First-principles data

PuB12 (space group Fm-3m), +2% uniaxial strain along [001]
functional: HSE12s
magnetic moment: 0.37 μB per atom

TaVGe (space group Imma)
functional: LDA
remark: doubtful: it includes the strain energy of another functional's geometry
formation enthalpy: -0.28 eV per atom